formula	case	functional	remark	ΔE_r averaged over coverage from 0 to this value [eV]
4H-SiC(000-1), with one H on each top C atom, after replacing 1.0 H per nm² by Br	reaction H(surface) + 1/2 Br2(g) → Br(surface) + 1/2 H2(g), 0.98 nm² cell	RPBE//r²SCAN+rVV10	r2SCAN+rVV10 missed its lab check on metals; on the hexagonally stacked one of this polytype's two terraces	0.34
Br-exchanged Ge(100)-(2×1):H (one H per dimer atom) with 3.1 H per nm² converted to Br	reaction H(surface) + 1/2 Br2(g) → Br(surface) + 1/2 H2(g), periodic surface cell, 1.28 nm² in area	RPBE//r²SCAN+rVV10	r2SCAN+rVV10 missed its lab check on metals	-1.16
F-exchanged Si(100)-(2×1):Br (one Br per dimer atom) with 3.4 Br per nm² converted to F	reaction Br(surface) + 1/2 F2(g) → F(surface) + 1/2 Br2(g), periodic surface cell, 1.18 nm² in area	rev-vdW-DF2//r²SCAN+rVV10	r2SCAN+rVV10 missed its lab check on metals	-2.39